First-principles data

* TiCo5S6 (space group P-31m): HSE06 (remark: doubtful: the cell and its end members may not have kept one structure) energy of mixing from TiS and CoS in the P63/mmc structure 69.78 meV/atom